Simulation summary

compound & case & theory & remark & reduction of the lattice thermal conductivity at 300 K [%] & added thermal resistivity at 300 K [m K/kW] \\
\hline
β-Ga$_{2}$O$_{3}$ & P substituting for O (P$_{\mathrm{O}}$), threefold (two tetrahedral Ga neighbors) O site, charge -1, P relaxed off the site, no free-carrier scattering, 1e20 defects/cm³, averaged over directions & HSE06 (partly with r2SCAN force constants) + T-matrix and Boltzmann transport & the same calculation in r2SCAN missed its lab check on dopants that give free carriers; the defect's scattering is probably a little low; probably a little high, from the phonon mesh & 21 & 17 \\
c-BN & W substituting for B (W$_{\mathrm{B}}$), neutral, 1 unpaired electron, 1e20 defects/cm³ & r2SCAN + T-matrix and Boltzmann transport & this method missed its lab check; leaves out scattering by the defect's spin or reorientation; the force constants are rough & 69 & 2.8 \\